Computed values

* clean Ru(0001) surface, reaction [C4H10O3P]H* + Hf(NEtMe)4 → [C4H10O3P]Hf(NEtMe)3* + HNEtMe (Hf(NEtMe)4 = tetrakis(ethylmethylamido)hafnium) at a full inhibitor layer of butylphosphonic acid (bound by BuPO3H2 → PC4H10O3* + ½ H2; 5.7 per nm²), less one molecule per cell,, 1.57 nm² cell, gas at 10 Pa: transition-state theory on rev-vdW-DF2//r2SCAN+rVV10 (remark: not checked against measurements; a chelated product may be lower; a product has no bond to the surface, and might desorb; the reference layer relaxed to a lower form; the separated products may be too high; with estimated vibrations) −kB d ln k_des/d(1/T) of the gaseous product at 250 °C 0.78 eV, log10 of the desorption rate constant of the gaseous product in s⁻¹ at 250 °C 8.7
* Pt(111) with 8.4×10¹⁴ F/cm² on its terrace, etch step *PtF5 + *F → PtF6(g) (the Pt is an adatom, and takes F from the terrace), 1.07 nm² cell: rev-vdW-DF2//r2SCAN+rVV10 (remark: not checked against measurements; its electronic state is in doubt; the open-shell product is less sure) max_(i<j) (Ej − Ei) along the reaction path, including desorption 2.15 eV